With PW91, we obtain for a neutral vacancy on the antimony sublattice (V(Sb)) in Mo6GaSb (Pm-3) (32-atom supercell) a D(E) averaged from about 0.4 eV below to about 0.4 eV above EF of 0.543 states/eV per atom.
With DFT (r2SCAN), we obtain for VCr5Si2 (P-4m2) a D(E) averaged from about 0.4 eV below to about 0.4 eV above EF of 0.602 states/eV per atom and a mixing energy relative to V3Si and Cr3Si in the Pm-3n structure of -24.99 meV atom⁻¹.
Calculations on a neutral C interstitial in W3Mo (Cmmm) (36-atom cell) with DFT (r2SCAN) yield a D(E) averaged from about 0.4 eV below to about 0.4 eV above EF of 0.490 states/eV per atom.
Calculations on Hf2CO (R-3m) with DFT-PBEsol yield a D(E) averaged from about 0.4 eV below to about 0.4 eV above EF of 0.273 states/eV per atom, a G_Hill of 121.5 GPa, an isotropic Young's modulus in the Voigt–Reuss–Hill (VRH) scheme of 308.8 GPa, an elastic stiffness coefficient c11 of 400.8 GPa, an elastic stiffness coefficient c12 of 148.2 GPa and an elastic stiffness coefficient c13 of 145.8 GPa.
Calculations on copper-site silver (Ag(Cu)) (5-fold site) in SrCu2Sb2 (Cmme) (substitution level 1/12) with vdW-DF-C09 yield a D(E) averaged from about 0.4 eV below to about 0.4 eV above EF of 0.275 states/eV per atom.
With DFT-PBE, we obtain for TiVMn2B2 (Fmm2) a D(E) averaged from about 0.4 eV below to about 0.4 eV above EF of 0.860 states/eV per atom, a spin polarisation of the electronic states near the Fermi level of 1.89 % and a highest spin moment of any atom of 0.213 μ_B.
Calculations on a neutral Co-on-Rh antisite in RhCoNiAl3 (Immm) (24-atom cell) with DFT-PBEsol yield a D(E) averaged from about 0.4 eV below to about 0.4 eV above EF of 0.537 states/eV per atom, a spin polarisation of the electronic states near the Fermi level of 3.36 %, a net μ_spin per cell of 1.987 μ_B and a highest spin moment of any atom of 0.413 μ_B.
Calculations on Zn substituting for Au in Ni7Au (Fm-3m) (1 in 4) with DFT (LDA) yield a D(E) averaged from about 0.4 eV below to about 0.4 eV above EF of 1.521 states/eV per atom and a highest spin moment of any atom of 0.611 μ_B.